Relaxed structures from a DFT study of these cases:
- a 2-atom Mn cluster on Mo(110)
- a single Mn adatom on Mo(110)
- a 3-atom Mn cluster on Mo(110)
- a 4-atom Mn cluster on Mo(110)
- a 5-atom Mn cluster on Mo(110)
- a 6-atom Mn cluster on Mo(110)

They can include metastable forms and reference structures, such as a clean host or a free molecule. Learned potentials proposed many of the starting structures, and made any amorphous part.

A slab (Mn5Mo96, net moment 4 μB), relaxed in r2SCAN+rVV10 with the first 48 atoms held:
101
Lattice="10.8887 -7.6995 0 7.2591 10.266 0 0 0 25.2" pbc="T T F"
Mo 7.259 -5.133 2
Mo 9.981 -5.133 2
Mo 3.63 -2.566 2
Mo 6.352 -2.566 2
Mo 9.074 -2.566 2
Mo 11.796 -2.566 2
Mo 0 0 2
Mo 2.722 0 2
Mo 5.444 0 2
Mo 8.166 0 2
Mo 10.889 0 2
Mo 13.611 0 2
Mo 1.815 2.566 2
Mo 4.537 2.566 2
Mo 7.259 2.566 2
Mo 9.981 2.566 2
Mo 12.704 2.566 2
Mo 15.426 2.566 2
Mo 3.63 5.133 2
Mo 6.352 5.133 2
Mo 9.074 5.133 2
Mo 11.796 5.133 2
Mo 5.444 7.7 2
Mo 8.166 7.7 2
Mo 9.074 -6.416 4.223
Mo 5.444 -3.85 4.223
Mo 8.166 -3.85 4.223
Mo 10.889 -3.85 4.223
Mo 1.815 -1.283 4.223
Mo 4.537 -1.283 4.223
Mo 7.259 -1.283 4.223
Mo 9.981 -1.283 4.223
Mo 12.704 -1.283 4.223
Mo 0.907 1.283 4.223
Mo 3.63 1.283 4.223
Mo 6.352 1.283 4.223
Mo 9.074 1.283 4.223
Mo 11.796 1.283 4.223
Mo 14.518 1.283 4.223
Mo 2.722 3.85 4.223
Mo 5.444 3.85 4.223
Mo 8.166 3.85 4.223
Mo 10.889 3.85 4.223
Mo 13.611 3.85 4.223
Mo 4.537 6.416 4.223
Mo 7.259 6.416 4.223
Mo 9.981 6.416 4.223
Mo 6.352 8.983 4.223
Mo 9.977 -5.136 6.437
Mo 6.347 -2.563 6.438
Mo 9.074 -2.56 6.437
Mo 11.8 -2.559 6.438
Mo 8.175 0.009 6.45
Mo 10.893 0.01 6.447
Mo 13.622 0.005 6.438
Mo 1.82 2.564 6.45
Mo 12.697 2.559 6.44
Mo 15.426 2.558 6.449
Mo 6.35 5.132 6.45
Mo 11.785 5.125 6.445
Mo 14.512 5.123 6.44
Mo 0.001 -0.002 6.462
Mo 2.725 0.001 6.46
Mo 5.445 0.005 6.457
Mo 4.534 2.564 6.453
Mo 7.256 2.568 6.455
Mo 9.975 2.57 6.454
Mo 3.636 5.13 6.455
Mo 9.07 5.134 6.452
Mo 5.449 7.698 6.452
Mo 8.17 7.704 6.451
Mo 10.884 7.698 6.453
Mo 8.153 -3.855 8.619
Mo 10.902 -3.849 8.63
Mo 1.821 -1.28 8.596
Mo 4.55 -1.294 8.637
Mo 12.74 -1.263 8.588
Mo 7.288 -1.239 8.635
Mo 10.013 -1.235 8.639
Mo 0.899 1.266 8.629
Mo 3.618 1.282 8.599
Mo 6.337 1.288 8.6
Mo 9.055 1.293 8.597
Mo 11.788 1.287 8.577
Mo 14.532 1.274 8.581
Mo 5.442 3.85 8.588
Mo 13.592 3.818 8.595
Mo 16.313 3.805 8.646
Mo 2.735 3.856 8.624
Mo 8.161 3.856 8.591
Mo 10.875 3.865 8.593
Mo 4.552 6.403 8.603
Mo 7.259 6.414 8.586
Mo 9.97 6.428 8.598
Mo 12.667 6.379 8.631
Mo 6.365 8.977 8.606
Mn 7.285 -5.099 10.686
Mn 10.081 -5.106 10.733
Mn 8.981 -2.585 10.709
Mn 11.753 -2.561 10.691
Mn 6.237 -2.499 10.705

A slab (Mn5Mo96, net moment 10.7 μB), relaxed in r2SCAN+rVV10 with the first 48 atoms held:
101
Lattice="10.8887 -7.6995 0 7.2591 10.266 0 0 0 25.2" pbc="T T F"
Mo 7.259 -5.133 2
Mo 9.981 -5.133 2
Mo 3.63 -2.566 2
Mo 6.352 -2.566 2
Mo 9.074 -2.566 2
Mo 11.796 -2.566 2
Mo 0 0 2
Mo 2.722 0 2
Mo 5.444 0 2
Mo 8.166 0 2
Mo 10.889 0 2
Mo 13.611 0 2
Mo 1.815 2.566 2
Mo 4.537 2.566 2
Mo 7.259 2.566 2
Mo 9.981 2.566 2
Mo 12.704 2.566 2
Mo 15.426 2.566 2
Mo 3.63 5.133 2
Mo 6.352 5.133 2
Mo 9.074 5.133 2
Mo 11.796 5.133 2
Mo 5.444 7.7 2
Mo 8.166 7.7 2
Mo 9.074 -6.416 4.223
Mo 5.444 -3.85 4.223
Mo 8.166 -3.85 4.223
Mo 10.889 -3.85 4.223
Mo 1.815 -1.283 4.223
Mo 4.537 -1.283 4.223
Mo 7.259 -1.283 4.223
Mo 9.981 -1.283 4.223
Mo 12.704 -1.283 4.223
Mo 0.907 1.283 4.223
Mo 3.63 1.283 4.223
Mo 6.352 1.283 4.223
Mo 9.074 1.283 4.223
Mo 11.796 1.283 4.223
Mo 14.518 1.283 4.223
Mo 2.722 3.85 4.223
Mo 5.444 3.85 4.223
Mo 8.166 3.85 4.223
Mo 10.889 3.85 4.223
Mo 13.611 3.85 4.223
Mo 4.537 6.416 4.223
Mo 7.259 6.416 4.223
Mo 9.981 6.416 4.223
Mo 6.352 8.983 4.223
Mo 12.689 -5.138 6.435
Mo 2.713 -0.013 6.43
Mo 5.444 -0.015 6.435
Mo 16.333 0.015 6.435
Mo 4.537 2.567 6.441
Mo 6.352 5.133 6.441
Mo 9.088 5.138 6.435
Mo 8.175 7.712 6.43
Mo 10.879 -7.693 6.454
Mo 7.259 -5.133 6.45
Mo 9.978 -5.128 6.452
Mo 3.639 -2.573 6.454
Mo 6.357 -2.568 6.453
Mo 9.079 -2.559 6.455
Mo 11.8 -2.569 6.463
Mo 8.163 0.003 6.464
Mo 10.889 0 6.47
Mo 13.614 -0.003 6.463
Mo 7.258 2.567 6.451
Mo 9.978 2.569 6.463
Mo 12.698 2.559 6.455
Mo 15.42 2.568 6.453
Mo 3.63 5.133 6.451
Mo 11.799 5.128 6.453
Mo 1.815 -1.283 8.549
Mo 3.583 1.218 8.538
Mo 7.306 6.482 8.538
Mo 9.064 -6.409 8.588
Mo 11.772 -6.402 8.595
Mo 5.454 -3.857 8.588
Mo 8.17 -3.844 8.583
Mo 10.886 -3.838 8.601
Mo 4.558 -1.301 8.595
Mo 7.271 -1.282 8.601
Mo 9.991 -1.269 8.594
Mo 12.747 -1.314 8.649
Mo 9.03 1.314 8.649
Mo 11.786 1.269 8.594
Mo 14.506 1.282 8.601
Mo 17.219 1.301 8.595
Mo 5.444 3.85 8.649
Mo 10.891 3.838 8.601
Mo 13.607 3.844 8.583
Mo 10.005 6.402 8.595
Mo 6.3 1.248 8.66
Mo 2.706 3.79 8.66
Mo 8.182 3.91 8.66
Mo 4.588 6.451 8.66
Mn 4.412 2.389 10.637
Mn 6.477 5.31 10.637
Mn 7.238 2.581 10.735
Mn 3.65 5.118 10.735
Mn 5.444 3.85 12.477

A slab (Mn5Mo96, net moment 3.8 μB), relaxed in RPBE with the first 48 atoms held:
101
Lattice="10.9981 -7.7769 0 7.3321 10.3691 0 0 0 25.4533" pbc="T T F"
Mo 7.332 -5.185 2.02
Mo 10.081 -5.185 2.02
Mo 3.667 -2.592 2.02
Mo 6.416 -2.592 2.02
Mo 9.165 -2.592 2.02
Mo 11.915 -2.592 2.02
Mo 0 0 2.02
Mo 2.749 0 2.02
Mo 5.499 0 2.02
Mo 8.248 0 2.02
Mo 10.998 0 2.02
Mo 13.748 0 2.02
Mo 1.833 2.592 2.02
Mo 4.583 2.592 2.02
Mo 7.332 2.592 2.02
Mo 10.081 2.592 2.02
Mo 12.832 2.592 2.02
Mo 15.581 2.592 2.02
Mo 3.667 5.185 2.02
Mo 6.416 5.185 2.02
Mo 9.165 5.185 2.02
Mo 11.915 5.185 2.02
Mo 5.499 7.777 2.02
Mo 8.248 7.777 2.02
Mo 9.165 -6.481 4.265
Mo 5.499 -3.889 4.265
Mo 8.248 -3.889 4.265
Mo 10.998 -3.889 4.265
Mo 1.833 -1.296 4.265
Mo 4.583 -1.296 4.265
Mo 7.332 -1.296 4.265
Mo 10.081 -1.296 4.265
Mo 12.832 -1.296 4.265
Mo 0.916 1.296 4.265
Mo 3.667 1.296 4.265
Mo 6.416 1.296 4.265
Mo 9.165 1.296 4.265
Mo 11.915 1.296 4.265
Mo 14.664 1.296 4.265
Mo 2.749 3.889 4.265
Mo 5.499 3.889 4.265
Mo 8.248 3.889 4.265
Mo 10.998 3.889 4.265
Mo 13.748 3.889 4.265
Mo 4.583 6.48 4.265
Mo 7.332 6.48 4.265
Mo 10.081 6.48 4.265
Mo 6.416 9.073 4.265
Mo 10.073 -5.19 6.496
Mo 6.413 -2.589 6.506
Mo 9.17 -2.582 6.498
Mo 11.921 -2.581 6.501
Mo 2.753 0 6.528
Mo 5.503 0.004 6.524
Mo 8.261 0.011 6.512
Mo 11.007 0.013 6.511
Mo 13.761 0.005 6.503
Mo 1.836 2.589 6.517
Mo 4.577 2.59 6.519
Mo 7.328 2.593 6.521
Mo 10.075 2.595 6.52
Mo 12.823 2.583 6.506
Mo 15.578 2.582 6.514
Mo 3.671 5.183 6.521
Mo 6.413 5.184 6.514
Mo 9.161 5.186 6.516
Mo 11.903 5.173 6.508
Mo 14.652 5.169 6.501
Mo 5.504 7.776 6.517
Mo 8.252 7.782 6.517
Mo 10.997 7.774 6.521
Mo 7.331 10.368 6.528
Mo 11.909 1.298 8.649
Mo 8.237 -3.889 8.693
Mo 11.016 -3.901 8.714
Mo 1.841 -1.291 8.672
Mo 4.606 -1.313 8.726
Mo 7.352 -1.254 8.726
Mo 10.103 -1.254 8.72
Mo 12.858 -1.285 8.675
Mo 0.909 1.283 8.716
Mo 3.654 1.296 8.674
Mo 6.404 1.301 8.678
Mo 9.148 1.301 8.671
Mo 14.675 1.287 8.653
Mo 16.484 3.845 8.729
Mo 2.757 3.896 8.712
Mo 5.491 3.89 8.665
Mo 8.238 3.896 8.666
Mo 10.986 3.903 8.664
Mo 13.737 3.868 8.683
Mo 4.597 6.469 8.678
Mo 7.334 6.479 8.662
Mo 10.074 6.492 8.676
Mo 12.795 6.453 8.723
Mo 6.426 9.071 8.685
Mn 7.394 -5.112 10.739
Mn 9.078 -2.65 10.746
Mn 10.121 -5.111 10.794
Mn 6.388 -2.578 10.763
Mn 11.793 -2.583 10.751

A slab (Mn5Mo96, net moment 3.7 μB), relaxed in PBEsol with the first 48 atoms held:
101
Lattice="10.8412 -7.6659 0 7.2275 10.2212 0 0 0 25.0901" pbc="T T F"
Mo 7.227 -5.111 1.991
Mo 9.938 -5.111 1.991
Mo 3.614 -2.555 1.991
Mo 6.324 -2.555 1.991
Mo 9.034 -2.555 1.991
Mo 11.745 -2.555 1.991
Mo 0 0 1.991
Mo 2.71 0 1.991
Mo 5.42 0 1.991
Mo 8.13 0 1.991
Mo 10.841 0 1.991
Mo 13.552 0 1.991
Mo 1.807 2.555 1.991
Mo 4.517 2.555 1.991
Mo 7.227 2.555 1.991
Mo 9.937 2.555 1.991
Mo 12.649 2.555 1.991
Mo 15.359 2.555 1.991
Mo 3.614 5.111 1.991
Mo 6.324 5.111 1.991
Mo 9.035 5.111 1.991
Mo 11.745 5.111 1.991
Mo 5.42 7.666 1.991
Mo 8.13 7.666 1.991
Mo 9.034 -6.388 4.205
Mo 5.42 -3.833 4.205
Mo 8.13 -3.833 4.205
Mo 10.841 -3.833 4.205
Mo 1.807 -1.277 4.205
Mo 4.517 -1.277 4.205
Mo 7.227 -1.278 4.205
Mo 9.938 -1.278 4.205
Mo 12.649 -1.277 4.205
Mo 0.903 1.277 4.205
Mo 3.614 1.277 4.205
Mo 6.324 1.277 4.205
Mo 9.034 1.277 4.205
Mo 11.745 1.277 4.205
Mo 14.455 1.277 4.205
Mo 2.71 3.833 4.205
Mo 5.42 3.833 4.205
Mo 8.13 3.833 4.205
Mo 10.841 3.833 4.205
Mo 13.552 3.833 4.205
Mo 4.517 6.388 4.205
Mo 7.227 6.388 4.205
Mo 9.938 6.388 4.205
Mo 6.324 8.944 4.205
Mo 9.932 -5.123 6.394
Mo 6.317 -2.55 6.41
Mo 9.041 -2.539 6.391
Mo 11.752 -2.542 6.406
Mo 2.713 -0.001 6.433
Mo 5.423 0.004 6.431
Mo 8.141 0.013 6.413
Mo 10.851 0.015 6.417
Mo 13.564 0.002 6.415
Mo 1.813 2.55 6.421
Mo 12.641 2.546 6.417
Mo 15.355 2.543 6.419
Mo 4.512 2.555 6.424
Mo 7.223 2.558 6.423
Mo 9.932 2.56 6.424
Mo 3.617 5.109 6.426
Mo 6.321 5.111 6.417
Mo 9.031 5.112 6.42
Mo 11.734 5.101 6.414
Mo 14.44 5.09 6.398
Mo 5.425 7.664 6.421
Mo 8.134 7.669 6.42
Mo 10.841 7.664 6.427
Mo 7.227 10.217 6.431
Mo 8.126 -3.831 8.527
Mo 9.015 1.289 8.546
Mo 11.739 1.283 8.531
Mo 14.466 1.267 8.536
Mo 5.411 3.834 8.543
Mo 8.122 3.841 8.544
Mo 10.831 3.851 8.543
Mo 7.23 6.387 8.539
Mo 10.866 -3.86 8.571
Mo 1.817 -1.275 8.552
Mo 4.541 -1.295 8.609
Mo 12.667 -1.271 8.565
Mo 7.241 -1.23 8.607
Mo 9.949 -1.236 8.598
Mo 0.897 1.262 8.6
Mo 3.603 1.277 8.554
Mo 6.31 1.286 8.559
Mo 2.715 3.839 8.595
Mo 13.545 3.82 8.57
Mo 16.256 3.786 8.607
Mo 4.528 6.376 8.556
Mo 9.93 6.4 8.556
Mo 12.613 6.366 8.609
Mo 6.337 8.935 8.561
Mn 7.327 -4.999 10.51
Mn 8.969 -2.671 10.47
Mn 6.434 -2.611 10.522
Mn 11.537 -2.558 10.538
Mn 9.882 -4.964 10.555

A slab (Mn5Mo96, net moment 9.2 μB), relaxed in RPBE with the first 48 atoms held:
101
Lattice="10.9981 -7.7769 0 7.3321 10.3691 0 0 0 25.4533" pbc="T T F"
Mo 7.332 -5.185 2.02
Mo 10.081 -5.185 2.02
Mo 3.667 -2.592 2.02
Mo 6.416 -2.592 2.02
Mo 9.165 -2.592 2.02
Mo 11.915 -2.592 2.02
Mo 0 0 2.02
Mo 2.749 0 2.02
Mo 5.499 0 2.02
Mo 8.248 0 2.02
Mo 10.998 0 2.02
Mo 13.748 0 2.02
Mo 1.833 2.592 2.02
Mo 4.583 2.592 2.02
Mo 7.332 2.592 2.02
Mo 10.081 2.592 2.02
Mo 12.832 2.592 2.02
Mo 15.581 2.592 2.02
Mo 3.667 5.185 2.02
Mo 6.416 5.185 2.02
Mo 9.165 5.185 2.02
Mo 11.915 5.185 2.02
Mo 5.499 7.777 2.02
Mo 8.248 7.777 2.02
Mo 9.165 -6.481 4.265
Mo 5.499 -3.889 4.265
Mo 8.248 -3.889 4.265
Mo 10.998 -3.889 4.265
Mo 1.833 -1.296 4.265
Mo 4.583 -1.296 4.265
Mo 7.332 -1.296 4.265
Mo 10.081 -1.296 4.265
Mo 12.832 -1.296 4.265
Mo 0.916 1.296 4.265
Mo 3.667 1.296 4.265
Mo 6.416 1.296 4.265
Mo 9.165 1.296 4.265
Mo 11.915 1.296 4.265
Mo 14.664 1.296 4.265
Mo 2.749 3.889 4.265
Mo 5.499 3.889 4.265
Mo 8.248 3.889 4.265
Mo 10.998 3.889 4.265
Mo 13.748 3.889 4.265
Mo 4.583 6.48 4.265
Mo 7.332 6.48 4.265
Mo 10.081 6.48 4.265
Mo 6.416 9.073 4.265
Mo 10.988 -7.77 6.52
Mo 7.332 -5.184 6.513
Mo 10.078 -5.179 6.517
Mo 12.818 -5.192 6.5
Mo 3.676 -2.599 6.52
Mo 6.422 -2.594 6.517
Mo 9.171 -2.583 6.52
Mo 11.92 -2.595 6.529
Mo 2.74 -0.013 6.499
Mo 5.496 -0.015 6.5
Mo 8.244 0.004 6.529
Mo 10.998 0 6.535
Mo 13.752 -0.004 6.529
Mo 16.5 0.015 6.5
Mo 4.577 2.585 6.504
Mo 7.331 2.593 6.52
Mo 10.076 2.595 6.529
Mo 12.825 2.584 6.52
Mo 15.574 2.594 6.517
Mo 3.667 5.184 6.52
Mo 6.42 5.192 6.504
Mo 9.179 5.192 6.5
Mo 11.918 5.179 6.517
Mo 8.258 7.79 6.499
Mo 1.833 -1.296 8.623
Mo 3.626 1.239 8.636
Mo 7.372 6.538 8.636
Mo 9.152 -6.472 8.665
Mo 11.89 -6.467 8.666
Mo 5.512 -3.897 8.665
Mo 8.252 -3.883 8.659
Mo 10.997 -3.879 8.678
Mo 4.604 -1.315 8.666
Mo 7.342 -1.294 8.679
Mo 10.092 -1.282 8.669
Mo 12.878 -1.329 8.733
Mo 6.373 1.258 8.747
Mo 9.119 1.329 8.733
Mo 11.904 1.281 8.669
Mo 14.655 1.294 8.679
Mo 17.392 1.315 8.666
Mo 2.728 3.835 8.747
Mo 5.499 3.888 8.728
Mo 8.271 3.941 8.748
Mo 10.999 3.879 8.679
Mo 13.744 3.883 8.659
Mo 4.625 6.519 8.748
Mo 10.106 6.467 8.666
Mn 4.506 2.483 10.657
Mn 6.492 5.292 10.657
Mn 7.287 2.624 10.783
Mn 3.711 5.153 10.785
Mn 5.501 3.887 12.435

A slab (Mn5Mo96, net moment 6.8 μB), relaxed in PBEsol with the first 48 atoms held:
101
Lattice="10.8412 -7.6659 0 7.2275 10.2212 0 0 0 25.0901" pbc="T T F"
Mo 7.227 -5.111 1.991
Mo 9.938 -5.111 1.991
Mo 3.614 -2.555 1.991
Mo 6.324 -2.555 1.991
Mo 9.034 -2.555 1.991
Mo 11.745 -2.555 1.991
Mo 0 0 1.991
Mo 2.71 0 1.991
Mo 5.42 0 1.991
Mo 8.13 0 1.991
Mo 10.841 0 1.991
Mo 13.552 0 1.991
Mo 1.807 2.555 1.991
Mo 4.517 2.555 1.991
Mo 7.227 2.555 1.991
Mo 9.937 2.555 1.991
Mo 12.649 2.555 1.991
Mo 15.359 2.555 1.991
Mo 3.614 5.111 1.991
Mo 6.324 5.111 1.991
Mo 9.035 5.111 1.991
Mo 11.745 5.111 1.991
Mo 5.42 7.666 1.991
Mo 8.13 7.666 1.991
Mo 9.034 -6.388 4.205
Mo 5.42 -3.833 4.205
Mo 8.13 -3.833 4.205
Mo 10.841 -3.833 4.205
Mo 1.807 -1.277 4.205
Mo 4.517 -1.277 4.205
Mo 7.227 -1.278 4.205
Mo 9.938 -1.278 4.205
Mo 12.649 -1.277 4.205
Mo 0.903 1.277 4.205
Mo 3.614 1.277 4.205
Mo 6.324 1.277 4.205
Mo 9.034 1.277 4.205
Mo 11.745 1.277 4.205
Mo 14.455 1.277 4.205
Mo 2.71 3.833 4.205
Mo 5.42 3.833 4.205
Mo 8.13 3.833 4.205
Mo 10.841 3.833 4.205
Mo 13.552 3.833 4.205
Mo 4.517 6.388 4.205
Mo 7.227 6.388 4.205
Mo 9.938 6.388 4.205
Mo 6.324 8.944 4.205
Mo 10.833 -7.661 6.426
Mo 7.227 -5.111 6.414
Mo 9.934 -5.106 6.42
Mo 12.636 -5.12 6.407
Mo 3.622 -2.561 6.426
Mo 6.33 -2.557 6.42
Mo 11.747 -2.556 6.429
Mo 14.453 -2.554 6.423
Mo 9.04 -2.548 6.421
Mo 2.703 -0.01 6.415
Mo 5.416 -0.014 6.407
Mo 8.129 0.002 6.429
Mo 10.841 0 6.435
Mo 13.553 -0.002 6.429
Mo 16.267 0.014 6.407
Mo 4.506 2.539 6.401
Mo 12.643 2.548 6.422
Mo 7.229 2.554 6.423
Mo 9.936 2.556 6.429
Mo 15.352 2.557 6.42
Mo 6.336 5.128 6.402
Mo 9.046 5.12 6.407
Mo 11.748 5.106 6.42
Mo 8.138 7.676 6.415
Mo 9.019 -6.378 8.543
Mo 11.721 -6.376 8.539
Mo 5.436 -3.844 8.543
Mo 8.134 -3.828 8.538
Mo 1.806 -1.278 8.514
Mo 4.537 -1.295 8.539
Mo 9.948 -1.264 8.548
Mo 3.584 1.236 8.547
Mo 11.735 1.264 8.548
Mo 17.146 1.295 8.54
Mo 13.548 3.829 8.538
Mo 7.257 6.43 8.547
Mo 9.961 6.376 8.539
Mo 13.514 -3.875 8.615
Mo 10.833 -3.822 8.555
Mo 7.241 -1.282 8.556
Mo 12.688 -1.306 8.613
Mo 15.385 -1.228 8.615
Mo 6.299 1.229 8.618
Mo 8.995 1.306 8.613
Mo 14.441 1.282 8.555
Mo 5.419 3.834 8.565
Mo 10.85 3.821 8.556
Mo 8.168 3.873 8.617
Mn 4.529 2.57 10.387
Mn 6.315 5.096 10.388
Mn 7.131 2.622 10.508
Mn 3.708 5.043 10.515
Mn 5.428 3.821 12.114

A slab (Mn6Mo96), relaxed in r2SCAN+rVV10 with the first 48 atoms held:
102
Lattice="10.8887 -7.6995 0 7.2591 10.266 0 0 0 25.2" pbc="T T F"
Mo 7.259 -5.133 2
Mo 9.981 -5.133 2
Mo 3.63 -2.566 2
Mo 6.352 -2.566 2
Mo 9.074 -2.566 2
Mo 11.796 -2.566 2
Mo 0 0 2
Mo 2.722 0 2
Mo 5.444 0 2
Mo 8.166 0 2
Mo 10.889 0 2
Mo 13.611 0 2
Mo 1.815 2.566 2
Mo 4.537 2.566 2
Mo 7.259 2.566 2
Mo 9.981 2.566 2
Mo 12.704 2.566 2
Mo 15.426 2.566 2
Mo 3.63 5.133 2
Mo 6.352 5.133 2
Mo 9.074 5.133 2
Mo 11.796 5.133 2
Mo 5.444 7.7 2
Mo 8.166 7.7 2
Mo 9.074 -6.416 4.223
Mo 5.444 -3.85 4.223
Mo 8.166 -3.85 4.223
Mo 10.889 -3.85 4.223
Mo 1.815 -1.283 4.223
Mo 4.537 -1.283 4.223
Mo 7.259 -1.283 4.223
Mo 9.981 -1.283 4.223
Mo 12.704 -1.283 4.223
Mo 0.907 1.283 4.223
Mo 3.63 1.283 4.223
Mo 6.352 1.283 4.223
Mo 9.074 1.283 4.223
Mo 11.796 1.283 4.223
Mo 14.518 1.283 4.223
Mo 2.722 3.85 4.223
Mo 5.444 3.85 4.223
Mo 8.166 3.85 4.223
Mo 10.889 3.85 4.223
Mo 13.611 3.85 4.223
Mo 4.537 6.416 4.223
Mo 7.259 6.416 4.223
Mo 9.981 6.416 4.223
Mo 6.352 8.983 4.223
Mo 9.978 -5.137 6.441
Mo 9.067 -2.563 6.441
Mo 11.802 -2.558 6.441
Mo 2.729 -0.004 6.441
Mo 10.891 0.012 6.445
Mo 13.615 0.011 6.439
Mo 1.818 2.571 6.441
Mo 15.418 2.562 6.447
Mo 3.636 5.138 6.447
Mo 5.441 7.689 6.438
Mo 8.164 7.688 6.444
Mo 7.253 10.258 6.441
Mo 6.345 -2.567 6.459
Mo 5.451 0 6.459
Mo 8.166 0.003 6.451
Mo 4.543 2.576 6.451
Mo 7.26 2.563 6.452
Mo 9.979 2.569 6.451
Mo 12.699 2.572 6.454
Mo 6.356 5.128 6.455
Mo 9.076 5.131 6.45
Mo 11.795 5.136 6.453
Mo 14.512 5.124 6.452
Mo 10.889 7.696 6.451
Mo 8.135 -3.893 8.638
Mo 5.435 -3.833 8.602
Mo 10.889 -3.837 8.628
Mo 4.53 -1.271 8.639
Mo 7.266 -1.295 8.64
Mo 12.724 -1.25 8.595
Mo 10.004 -1.237 8.633
Mo 0.908 1.271 8.628
Mo 3.661 1.326 8.638
Mo 6.361 1.267 8.602
Mo 9.06 1.291 8.596
Mo 11.777 1.291 8.59
Mo 14.51 1.289 8.58
Mo 5.456 3.838 8.597
Mo 8.177 3.846 8.588
Mo 16.298 3.805 8.646
Mo 2.758 3.895 8.646
Mo 10.878 3.853 8.588
Mo 13.6 3.862 8.597
Mo 4.546 6.411 8.58
Mo 7.279 6.409 8.59
Mo 9.995 6.409 8.596
Mo 9.051 8.936 8.632
Mo 6.332 8.95 8.595
Mn 9.976 -5.045 10.726
Mn 11.774 -2.592 10.698
Mn 8.969 -2.481 10.708
Mn 2.832 -0.091 10.706
Mn 0.023 0.026 10.699
Mn 1.823 2.478 10.726

A slab (Mn6Mo96, net moment 6.7 μB), relaxed in r2SCAN+rVV10 with the first 48 atoms held:
102
Lattice="10.8887 -7.6995 0 7.2591 10.266 0 0 0 25.2" pbc="T T F"
Mo 7.259 -5.133 2
Mo 9.981 -5.133 2
Mo 3.63 -2.566 2
Mo 6.352 -2.566 2
Mo 9.074 -2.566 2
Mo 11.796 -2.566 2
Mo 0 0 2
Mo 2.722 0 2
Mo 5.444 0 2
Mo 8.166 0 2
Mo 10.889 0 2
Mo 13.611 0 2
Mo 1.815 2.566 2
Mo 4.537 2.566 2
Mo 7.259 2.566 2
Mo 9.981 2.566 2
Mo 12.704 2.566 2
Mo 15.426 2.566 2
Mo 3.63 5.133 2
Mo 6.352 5.133 2
Mo 9.074 5.133 2
Mo 11.796 5.133 2
Mo 5.444 7.7 2
Mo 8.166 7.7 2
Mo 9.074 -6.416 4.223
Mo 5.444 -3.85 4.223
Mo 8.166 -3.85 4.223
Mo 10.889 -3.85 4.223
Mo 1.815 -1.283 4.223
Mo 4.537 -1.283 4.223
Mo 7.259 -1.283 4.223
Mo 9.981 -1.283 4.223
Mo 12.704 -1.283 4.223
Mo 0.907 1.283 4.223
Mo 3.63 1.283 4.223
Mo 6.352 1.283 4.223
Mo 9.074 1.283 4.223
Mo 11.796 1.283 4.223
Mo 14.518 1.283 4.223
Mo 2.722 3.85 4.223
Mo 5.444 3.85 4.223
Mo 8.166 3.85 4.223
Mo 10.889 3.85 4.223
Mo 13.611 3.85 4.223
Mo 4.537 6.416 4.223
Mo 7.259 6.416 4.223
Mo 9.981 6.416 4.223
Mo 6.352 8.983 4.223
Mo 9.992 -5.139 6.438
Mo 9.081 -2.568 6.445
Mo 11.8 -2.563 6.443
Mo 10.884 0.012 6.439
Mo 13.618 0.011 6.433
Mo 1.818 2.565 6.448
Mo 12.69 2.564 6.439
Mo 15.415 2.553 6.437
Mo 3.645 5.141 6.435
Mo 9.075 5.135 6.449
Mo 14.509 5.128 6.43
Mo 7.252 10.254 6.441
Mo 3.635 -2.562 6.456
Mo 6.351 -2.561 6.452
Mo 2.719 0.001 6.463
Mo 5.443 -0.001 6.467
Mo 8.17 -0.003 6.467
Mo 4.535 2.569 6.461
Mo 7.254 2.56 6.454
Mo 9.973 2.566 6.451
Mo 6.355 5.13 6.452
Mo 11.789 5.138 6.453
Mo 5.453 7.696 6.455
Mo 8.172 7.7 6.455
Mo 8.166 -3.865 8.608
Mo 10.901 -3.852 8.634
Mo 1.828 -1.282 8.602
Mo 4.553 -1.28 8.594
Mo 7.293 -1.3 8.644
Mo 12.744 -1.222 8.551
Mo 3.589 1.315 8.646
Mo 6.345 1.271 8.593
Mo 9.059 1.281 8.607
Mo 11.776 1.305 8.584
Mo 14.521 1.282 8.562
Mo 5.452 3.838 8.6
Mo 8.163 3.846 8.584
Mo 13.562 3.837 8.599
Mo 16.273 3.774 8.587
Mo 10.872 3.864 8.603
Mo 4.561 6.403 8.595
Mo 7.264 6.41 8.59
Mo 9.985 6.422 8.586
Mo 12.706 6.407 8.631
Mo 6.377 8.963 8.601
Mo 11.754 -6.452 8.666
Mo 13.637 -3.787 8.657
Mo 10.032 -1.253 8.667
Mn 9.996 -5.345 10.631
Mn 7.33 -5.132 10.721
Mn 11.908 -2.431 10.66
Mn 1.857 2.575 10.748
Mn 9.098 -2.658 10.754
Mn 10.829 -3.929 12.501
